Calculated properties

Crystal  Space group  Method  net spin moment [μB per atom]
2H-plumbous iodide  -  r2SCAN+rVV10  0.00
MnVSe  F-43m  DFT-PBE  0.00
Rh2ZnAl  Fm-3m  DFT-r2SCAN  0.00
Li6Ba2Cd  P4/mmm  DFT-r2SCAN  0.00
RuBe  Pm-3m  DFT-PBE  0.00
CaHf2SeS3  Pm  DFT-r2SCAN  0.00
ZrTa2NbB4  Pmm2  DFT-r2SCAN  0.00
NaTiTaS4  P2/m  DFT-r2SCAN  0.00
Na4Ti11O24  Cmcm  DFT-r2SCAN  0.00
ZnAl2As4  P21  DFT-r2SCAN  0.00
K4ZnO2(O2)  C2/m  DFT-r2SCAN  0.00
Na3AlP2  Ibam  HSE06+D3  0.00